| Crystal | Symmetry | Case | Theory | Remark | net spin moment [μB per atom] |
|---|---|---|---|---|---|
| Eu$_{2}$H$_{3}$Cl | P-3m1, no. 164 | under biaxial strain of +1.6% in the (0001) plane | r²SCAN | - | 2.3 |
| ZrTaCrC | P-6m2, no. 187 | - | PBEsol | - | 0.1 |
| Heusler Co$_{2}$FeIn | Fm-3m, no. 225 | - | r²SCAN+SOC | - | 1.4 |
| PdCo$_{2}$Pt$_{5}$Ni$_{2}$ | P2/m, no. 10 | uniaxially strained by +2% along [100] | vdW-DF2 | - | 0.7 |
| Hf$_{2}$TiTaO$_{8}$ | C2/m, no. 12 | - | r²SCAN | - | 0.1 |
| Fe$_{12}$Co$_{3}$Ni | Pm-3m, no. 221 | - | AM05 | - | 2.3 |
| BaFeCoO$_{6}$ | P312, no. 149 | pressure: 1.5 GPa | r²SCAN-L | - | 0.6 |
| 1T-CrS$_{2}$ | - | - | rev-vdW-DF2 | - | 0.7 |
| FeIr$_{6}$Cu | P4/mmm, no. 123 | uniaxially strained by -3.6% along [110] | SOGGA | - | 0.0 |
| PuRu$_{3}$B$_{2}$ | P6/mmm, no. 191 | - | PBEsol+SOC | - | 0.6 |
| GeCu2O4 | C2/c | -1.5% biaxial strain in the (110) plane, other dimensions held | PBEsol | doubtful: it relaxed to a cell whose proportions differ from the given one's by over 8% | 0.0 |
| HfCrRuAl | F-43m, no. 216 | noncoplanar tetrahedral spin state | r²SCAN | - | 0.0 |
| FeRuZn$_{6}$ | Cmcm, no. 63 | - | HSE06 | - | 0.0 |
| CoPt$_{4}$Ni$_{3}$ | I4/mmm, no. 139 | pressure: 4.5 GPa | WC | - | 0.6 |
| Co$_{2}$NiAl | P4/mmm, no. 123 | - | r²SCAN | - | 0.8 |
| Cs2NpCl6 | Fm-3m | - | PBEsol | - | 0.3 |